Calculated properties

Crystal, Case, Method, Remark, Log10 of the vapor pressure in Pa (25 °C), Log10 of the vapor pressure in Pa (75 °C), Log10 of the vapor pressure in Pa (125 °C), Log10 of the vapor pressure in Pa (175 °C), Sublimation temperature at a vapor pressure of 1 Torr [K]
solid Mo(C4H6F3O)4O (C4H6F3O has SMILES CC(C)([O-])C(F)(F)F), "molecular crystal, space group P-1, hypothetical packing copied from the W analogue", r²SCAN-D4//rev-vdW-DF2, "the same calculation in rev-vdW-DF2 missed its lab check on differences between like compounds; melting and decomposition are ignored; this method overstates metal-organics' vapor pressures, on average over tenfold; a very soft mode may overstate the entropy and pressure", -1.4, 1.4, 3.4, 4.9, 365